Simulation summary

compound & symmetry & case & method & remark & result & expt. \\
\hline
Cs3P2Cl9 & P-3m1, #164 & neutral P vacancy, 28-atom cell & r²SCAN & - & mean radial shift ⟨Δr⟩ of the defect's first neighbours (negative if inward) 0.208 Å; maximum host-atom displacement Δr_max 0.479 Å & - \\
CdP2 & Pna21 & neutral Cd vacancy, 24-atom cell & PBEsol+D3(BJ) & doubtful & total magnetic moment per cell 0.143 μB; largest local spin magnetic moment μ_spin 0.018 μB & - \\
LaCuOS & P-6m2 & (11-20) surface, 4.0 Å film & HSE06 & - & electron affinity 1.5 eV & - \\
NaAlGe & P4/nmm, #129 & (100) surface, 6.2 Å film & PBE & - & work function Φ 3.7 eV & - \\
Ruddlesden–Popper Ba3Zr2O7 & - & - & PBEsol & - & computed largest E_g near the Fermi energy 3.138 eV; computed highest occupied to lowest unoccupied eigenvalue gap 3.138 eV & - \\
PtSeTe & P3m1 & (11-20) surface, 3.9 Å film & PBEsol & - & average nearest-neighbour interatomic distance 2.503 Å; film thickness measured between the outermost atomic centers 2.681 Å; shortest interatomic distance 2.501 Å & - \\
CoNi & Pmmn, #59 & (001) surface, 8.5 Å film & PBEsol & - & surface energy per unit area 3.5 J/m² & - \\
Al6GaBP8 & I-4m2, #119 & neutral B antisite on the P site (next to 3 Al and 1 Ga), 32-atom cell, from the pure elements & MACE-MPA-0 (machine-learned potential) & - & formation energy E_f 2.5 eV & - \\
Si & C2/m, #12 & (001) surface, 17.4 Å film, hydrogen-capped & PBE & - & electron affinity 4.1 eV & - \\
MnS2 & P-1 & sheet, 2 layers & PBE & doubtful & electron affinity 5.0 eV & - \\
GeSb2Se2Te2 & R3m & neutral Te vacancy (3-fold site), 28-atom cell & LDA & - & computed highest occupied to lowest unoccupied eigenvalue gap 0.115 eV & - \\
zinc-blende InP & F-43m & (110) surface, 22.8 Å film & HSE06@PBE & - & valence band maximum below the vacuum level 5.6 eV & ionisation energy 5.69 eV ((110) face, photothreshold) \\